[MACE-MPA-0 (machine-learned potential)] ErNaO₂ [I4₁/amd, tetragonal]: ΔE_f = -2.97 eV per atom